DFT results

Q: What does ωB97M-V/SMD//B3LYP-D4 with no outer waters give for the complexation of aqueous [VO(OH)3] by C6H6O2 to form [VO(C6H5O2)(OH)2] with loss of H2O (ligand, in any protonation state: catecholate) (remark: not checked against measurements, and ωB97M-V/SMD's mean absolute error on binding constants is 8.1 log units)?
A: The log10 of the equilibrium constant at 25 °C is -1.9 and the standard Gibbs energy of reaction at 25 °C is 10.9 kJ/mol.

Task: estimate the ωB97M-V/SMD//B3LYP-D4 with 12 explicit outer waters plus a DLPNO-CCSD(T) correction found without them result for [MoO4]²⁻ + H2O2 ⇌ [MoO3(O2)]²⁻ + H2O in water (ligand, in any protonation state: peroxide) (remark: not checked against measurements, and ωB97M-V/SMD's mean absolute error on binding constants is 1.8 log units).
Answer: log10 of the equilibrium constant at 25 °C 1.9

Task: estimate the ωB97M-V/SMD//B3LYP-D4 with 12 explicit outer waters plus a DLPNO-CCSD(T) correction found without them result for the complexation of aqueous [Hf(HO2)(OH)3(H2O)2] by H2O2 to form [Hf(HO2)2(OH)2(H2O)2] with loss of H2O (ligand, in any protonation state: peroxide) (remark: not checked against measurements, and ωB97M-V/SMD's mean absolute error on binding constants is 1.8 log units).
Answer: log10 of the equilibrium constant at 25 °C 0.0

Task: estimate the r2SCAN-D4/SMD//B3LYP-D4 with 12 explicit outer waters result for the complexation of aqueous [Hf(OH)4(H2O)2] by CH4N2O to form [Hf(CH4N2O)(OH)4(H2O)] with loss of H2O (ligand, in any protonation state: urea) (remark: not checked against measurements, and ωB97M-V/SMD's mean absolute error on binding constants is 1.8 log units).
Answer: log10 of the equilibrium constant at 25 °C 0.6

Q: What does ωB97M-V/SMD//B3LYP-D4 with 12 explicit outer waters plus a DLPNO-CCSD(T) correction found without them give for the binding of neutral C4H6O5 to [Ti(OH)4(H2O)2] in water yielding [Ti(C4H3O5)(OH)(H2O)2] and 3 H2O (ligand, in any protonation state: L-malate) (remark: not checked against measurements, and ωB97M-V/SMD's mean absolute error on binding constants is 1.8 log units)?
A: The log10 of the equilibrium constant at 25 °C is 13.0.

Task: estimate the PBE0-D3(BJ)/SMD//B3LYP-D4 with no outer waters result for the formation of [Ge(C2H4NO2)(OH)3(H2O)] from [Ge(OH)4] and C2H5NO2 in aqueous solution (ligand, in any protonation state: glycinate) (remark: not checked against measurements, and ωB97M-V/SMD's mean absolute error on binding constants is 8.1 log units).
Answer: log10 of the equilibrium constant at 25 °C -3.3

Q: What does ωB97M-V/SMD//B3LYP-D4 with 12 explicit outer waters give for [MoO4]²⁻ + H4SiO4 ⇌ [MoO3(H2SiO4)]²⁻ + H2O in water (ligand, in any protonation state: silicate) (remark: not checked against measurements, and ωB97M-V/SMD's mean absolute error on binding constants is 1.8 log units)?
A: The log10 of the equilibrium constant at 25 °C is -4.0 and the standard Gibbs energy of reaction at 25 °C is 22.8 kJ/mol.

Q: What does PBE0-D3(BJ)/SMD//B3LYP-D4 with 12 explicit outer waters give for ligand exchange between [TaO(OH)4(H2O)]⁻ and C2H4O2 yielding [Ta(C2H3O2)(OH)5]⁻ and H2O in aqueous solution (ligand, in any protonation state: acetate) (remark: not checked against measurements, and ωB97M-V/SMD's mean absolute error on binding constants is 1.8 log units)?
A: The log10 of the equilibrium constant at 25 °C is 5.3.

Task: estimate the ωB97M-V/C-PCM//B3LYP-D4 with no outer waters result for the reaction of [TiO(H2O)5]²⁺ with H3PO4 in water to give [TiO(H3PO4)(H2O)4]²⁺ and H2O (ligand, in any protonation state: phosphate) (remark: not checked against measurements, and ωB97M-V/SMD's mean absolute error on binding constants is 8.1 log units).
Answer: log10 of the equilibrium constant at 25 °C -0.3

Q: What does PBE0-D3(BJ)/SMD//B3LYP-D4 with no outer waters give for the aqueous equilibrium [CrO3(OH)]⁻ + H2O2 ⇌ [CrO2(O2)(OH)]⁻ + H2O (ligand, in any protonation state: peroxide) (remark: not checked against measurements, and ωB97M-V/SMD's mean absolute error on binding constants is 8.1 log units)?
A: The log10 of the equilibrium constant at 25 °C is 1.7.

Q: What does ωB97M-V/C-PCM//B3LYP-D4 with no outer waters give for the complexation of aqueous [MoO2F(OH)(H2O)2] by HF to form [MoO2F2(H2O)2] with loss of H2O (remark: not checked against measurements, and ωB97M-V/SMD's mean absolute error on binding constants is 8.1 log units)?
A: The log10 of the equilibrium constant at 25 °C is 5.1.

Task: estimate the r2SCAN-D4/SMD//B3LYP-D4 with no outer waters result for the aqueous equilibrium [B(OH)4]⁻ + C3H4O4 ⇌ [B(C3H2O4)(OH)2]⁻ + 2 H2O (ligand, in any protonation state: malonate) (remark: not checked against measurements, and ωB97M-V/SMD's mean absolute error on binding constants is 8.1 log units).
Answer: log10 of the equilibrium constant at 25 °C 11.9

Task: estimate the ωB97M-V/SMD//B3LYP-D4 with no outer waters and a literature proton hydration energy result for the aqueous equilibrium [GeCl3(OH)2]⁻ + Cl⁻ + H⁺ ⇌ [GeCl4(OH)(H2O)]⁻ (remark: not checked against measurements, and ωB97M-V/SMD's mean absolute error on binding constants is 8.1 log units).
Answer: log10 of the equilibrium constant at 25 °C -3.0 and standard Gibbs energy of reaction at 25 °C 17.1 kJ/mol

Task: estimate the PBE0-D3(BJ)/SMD//B3LYP-D4 with no outer waters result for the aqueous equilibrium [VO2(OH)2]⁻ + C4H6O6 ⇌ [VO2(C4H4O6)(H2O)]⁻ + H2O (ligand, in any protonation state: L-tartrate) (remark: not checked against measurements, and ωB97M-V/SMD's mean absolute error on binding constants is 8.1 log units).
Answer: log10 of the equilibrium constant at 25 °C 1.6

Task: estimate the LC-ωPBE-D3(BJ)/SMD//B3LYP-D4 with no outer waters result for the ligand substitution [Hf(OH)2(H2O)6]²⁺ + C4H6O6 ⇄ [Hf(C4H4O6)(H2O)6]²⁺ + 2 H2O in aqueous medium (ligand, in any protonation state: L-tartrate) (remark: not checked against measurements, and ωB97M-V/SMD's mean absolute error on binding constants is 8.1 log units).
Answer: log10 of the equilibrium constant at 25 °C 8.7

Task: estimate the LC-ωPBE-D3(BJ)/SMD//B3LYP-D4 with no outer waters result for the binding of neutral C2H5NO2 to [Hf(C2H5NO2)(OH)4(H2O)] in water yielding [Hf(C2H4NO2)2(OH)2(H2O)] and 2 H2O (ligand, in any protonation state: glycinate) (remark: not checked against measurements, and ωB97M-V/SMD's mean absolute error on binding constants is 8.1 log units).
Answer: log10 of the equilibrium constant at 25 °C 7.3